Q: What does r2SCAN give for an O atom (bonded to 4 In; 3.44 Å from the defect) at an O vacancy (charge 0; the missing O was bonded to 3 In; nearest metals In at 1.8 Å, In at 2.2 Å, In at 2.3 Å, In at 2.8 Å and Ga at 3.8 Å) in amorphous oxide of In and Ga in the atomic ratio 3:1 (remark: not checked against measurements; a learned potential made the glass; with the core hole its sign may differ)?
A: The initial-state contribution to the O 1s binding energy shift from the average over O atoms in the defect-free film is 0.32 eV and the ΔE_B(O 1s, initial state) with respect to the same site in the defect-free cell is -0.09 eV.

Q: What does r2SCAN+rVV10 give for atomic H adsorbed on Si(110), with one H on each top Si atom (coverage of 0.80 nm⁻²) (remark: at best metastable, as a reacted form is lower in r2SCAN+rVV10; a bond of the surface opens)?
A: The E_def(surface) is 2.29 eV, the adsorbate-surface interaction energy E_int at the adsorbed geometry is -3.24 eV, the nonlocal vdW term of the adsorption energy is 0.00 eV, the adsorption ΔZPE is 0.21 eV and the largest harmonic wavenumber of the adsorbed species is 2113 cm^-1.

Task: estimate the rev-vdW-DF2 result for H2O2 on Rh(111) (remark: this method missed its lab check on binding energies; some starts fell apart, so it may be short-lived).
Answer: harmonic ΔG_ads at 200 °C, 10 Pa 0.47 eV, harmonic ΔG_ads at 300 °C, 10 Pa 0.69 eV and harmonic ΔG_ads at 400 °C, 10 Pa 0.91 eV

Task: estimate the r2SCAN ΔSCF on HSE06 geometries result for a C atom (bonded to 3 Si at 1.79 Å; 0.0 Å from the defect's centre; 1.2 Å into the 4H-SiC from the interface) at a C dangling bond (backed by three Si) (charge -1; 1.2 Å into the 4H-SiC from the interface) in a stack of SiO2/4H-SiC(1-100) stack (remark: atoms' shifts narrowly missed their lab check; one small model of the interface).
Answer: C 1s chemical shift relative to the same atom in the absence of the defect -2.39 eV

Q: What does r2SCAN give for a freestanding [110]-oriented nanowire, 1.09 nm in diameter, of Nb (Im-3m, #229) (24-atom repeat unit) (remark: not checked against measurements; magnetic here, unlike the bulk, perhaps spuriously)?
A: The per-atom excess energy E_exc vs. bulk (0 K) is 1.028 eV atom⁻¹ and the surface excess energy based on nominal area at 0 K is 2.45 J/m^2.

Task: estimate the harmonic transition-state theory on r2SCAN+rVV10//rev-vdW-DF2 result for the reaction TiBr* + H* → Ti* + HBr* on Si-terminated C54-TiSi2(111) (remark: the same calculation in rev-vdW-DF2 missed its lab check on barriers).
Answer: log10 k_fwd (s⁻¹ per site, unit coverages) at 200 °C -10.5, log10 k_fwd (s⁻¹ per site, unit coverages) at 300 °C -6.3, log10 k_fwd (s⁻¹ per site, unit coverages) at 400 °C -3.4 and base-10 logarithm of the per-site reverse rate constant in s⁻¹ at 300 °C and unit coverages 12.6

Task: estimate the HSE06 + Boltzmann transport with a constant mean free path result for CaCu5-type YCu5 (P6/mmm, #191) (at the r2SCAN equilibrium geometry) (remark: the same calculation in r2SCAN missed its lab check; so anisotropic that a polycrystal's value can lie far from the mean).
Answer: initial slope dρ_H/dB of the ordinary Hall resistivity for B ∥ a at 295 K (negative if electron-like) -0.936 ×10⁻¹⁰ m³/C, weak-field ordinary Hall constant at 295 K for a c-axis field (positive if hole-like) -3.64 ×10⁻¹⁰ m³/C and directionally averaged low-field Hall coefficient R_0 at T = 295 K -1.84 ×10⁻¹⁰ m³/C

Task: estimate the r2SCAN+rVV10 on rescaled r2SCAN geometries result for the bound O–vacancy pair, with the vacancy on the Ti site, in TiN (Fm-3m, #225) (O coordination: 3 Ti + 4 N) (remark: not checked against measurements).
Answer: binding energy E_b between the vacancy and the O interstitial (zero-point vibrations omitted, positive if binding is favourable) 0.84 eV and trapping energy of interstitial oxygen at the vacancy (positive if trapping is favourable, including r2SCAN zero-point energy) 0.86 eV